Calculations on C₂₉H₂₃OP in Cc with optB88-vdW yield a theoretical E_g (direct) of 3.451 eV.
With EAM (force field), we obtain for W₂MoCo₂Ni₇ in C2/m (ε_biax = -4.5% in the (010) plane, all other strains zero) a strain-induced change in total energy of 68.51 meV/atom and a mean in-plane stress σ_∥ (positive = tensile) of -22.34 GPa.
Calculations on ordered InAs₀.₂₅Sb₀.₇₅ in Pmm2 with WC yield a theoretical energy gap of 0.00 eV.
Calculations on Pb₂BiNbO₆ in C2/m with M06-SX yield a theoretical E_g (direct) of 3.240 eV and an optical transition energy (median) of 6.927 eV.